First-principles data

BePbSSe (R3m) / PBE (remark: doubtful: it relaxed to a cell whose proportions differ from the given one's by over 8%) / hole mass (harmonic mean over directions): 0.396 m_e
W$_{3}$MoSe$_{6}$Te$_{2}$ (Pmm2, no. 25), [010]–[001] shear strain: +3.6% / PBE+D3(BJ) / hole mass (harmonic mean over directions): 0.976 m_e / energy relative to the unstrained cell: 1.983 meV/atom / shear stress: 0.799 GPa
BST 50/50 (BaSrTi$_{2}$O$_{6}$) (Pm, no. 6), +0.8% biaxial strain parallel to (100) / vdW-DF-cx / hole mass (harmonic mean over directions): 1.171 m_e
stannic fluoride (SnF$_{4}$) (I4/mmm, no. 139), +1.6% biaxial strain parallel to (001) / rev-vdW-DF2 (remark: doubtful) / hole mass (harmonic mean over directions): 3.350 m_e
CdZnIn$_{4}$O$_{8}$ (F-43m, no. 216) / RPBE (remark: doubtful) / hole mass (harmonic mean over directions): 3.594 m_e
HfGeSi2O8 (I-4m2) / LDA / hole mass (harmonic mean over directions): 2.004 m_e
high tridymite (silicon(IV) oxide), +2.4% biaxial strain parallel to (0001) / AM05 (remark: doubtful) / hole mass (harmonic mean over directions): 1.458 m_e
ordered W$_{0.75}$Mo$_{0.25}$O$_{3}$ (I4mm, no. 107), uniaxially strained by -0.8% along [001] / rev-vdW-DF2 (remark: doubtful) / hole mass (harmonic mean over directions): 1.608 m_e